## barite-type TlO4Cl(001) slab, 11.2 Å thick
r2SCAN results
electron affinity: 2.25 eV

## CdInAsS(11-20) slab in R3m, 10.6 Å thick
HISS results
remark: doubtful: it includes the strain energy of another functional's geometry
surface energy: 0.51 J/m2

## InGa4Sb5 in Imm2
HSE06 results
lattice constant a: 4.395 Å
lattice constant b: 21.99 Å
lattice constant c: 6.215 Å
density: 5.543 g/cm³
mean distance to the nearest neighbour: 2.672 Å
shortest distance between two atoms: 2.657 Å

## SrMgAg5 in I-4m2, (100) surface, 7.2 Å film
MS-B86bl results
work function: 3.78 eV

## Cs2ZnSnTe2Se2 in C2
PBEsol results
remark: doubtful
electron effective mass: 0.43 m_e

## Y3Te2Se(001) slab in I4/mmm, 9.1 Å thick
LDA results
density of states within about 0.2 eV of the Fermi level: 0.449 states/eV per atom

## NbSn2S6, neutral S-on-Sn antisite in a sheet, 27-atom cell, from the pure elements
MACE-MPA-0 (machine-learned potential) results
formation energy: 2.36 eV

## Sc3RhAl3Si2 in P-62m, (10-10) surface, 5.7 Å film
vdW-DF-cx results
work function: 3.22 eV

## BaGd2PdO5(101) slab in P4/mbm, 8.7 Å thick
HSE06 results
largest spin moment on one atom: 6.928 μB

## Sc5Co2Au in Fmmm
r2SCAN results
density of states within about 0.4 eV of the Fermi level: 0.978 states/eV per atom

## Ca6GaAl, (100) film, about 13 Å thick ({110} on the underlying tetragonal axes), with In for the outermost Al
HISS+SOC results
work function: 3.02 eV

## orthorhombic CuGeO3, substitutional Pb on the Ge site (Pb_Ge), sublattice concentration 1/8
r2SCAN+D3(BJ) results
remark: not the ground state; doubtful
substitution energy: 3.52 eV

## Pt2ZnGe2(11-20) slab in P-3m1, 8.6 Å thick
PBEsol results
density of states within about 0.2 eV of the Fermi level: 0.301 states/eV per atom

## Hf3Pt4Si4 in C2/m, substitutional Sb on the Si site (Sb_Si) (next to 3 Hf and 6 Pt), sublattice concentration 1/12
r2SCAN results
lattice constant a: 7.898 Å
lattice constant b: 13.14 Å
lattice constant c: 4.037 Å
mean distance from the doped site to its 9 nearest neighbours: 2.786 Å
change in volume per atom: 2.360 %

## Nb in P63/mmc
PBEsol results
density of states within about 0.4 eV of the Fermi level: 0.843 states/eV per atom

## ScCoIn5 in P4/mmm, neutral Sc-on-Co antisite (Sc_Co), 28-atom supercell, elemental reference states
HSE06 results
remark: doubtful: it includes the strain energy of another functional's geometry
formation energy: 0.57 eV

## BaSiSe3 in C2/m
r2SCAN0 results
calculated widest gap near the Fermi level: 4.037 eV
calculated gap between filled and empty levels: 4.037 eV

## AgBrCl, neutral Br vacancy defect (Vac_Br) in a sheet, 36 atoms/cell
HSEsol results
remark: doubtful: the run may have ended in a false, metastable or unconverged electronic or spin state
density of states within about 0.4 eV of the Fermi level: 0.626 states/eV per atom

## V9W(010) slab in P21/m, 8.4 Å thick
r2SCAN results
density of states within about 0.2 eV of the Fermi level: 1.364 states/eV per atom

## MgScHfFe(110) slab in P4mm, 10.8 Å thick
PBEsol results
work function: 3.78 eV

## Cd3Hg3S5Te in Cm, neutral Te-on-S antisite (Te_S) (site 3 of 3), 36 atoms/cell
PBE0 results
calculated widest gap near the Fermi level: 1.923 eV
calculated gap between filled and empty levels: 1.923 eV

## MnPt3O8, two-dimensional structure
HISS results
calculated widest gap near the Fermi level: 3.564 eV
calculated gap between filled and empty levels: 3.564 eV
largest spin moment on one atom: 2.895 μB

## Hf2PdNi3Al2 in P3m1, neutral Pd interstitial (Pd_i), 32 atoms/cell
r2SCAN results
largest shift of a host atom: 0.355 Å

## In5GaSb6 in C2, (100) surface, 20.5 Å film
TM results
ionization potential: 4.52 eV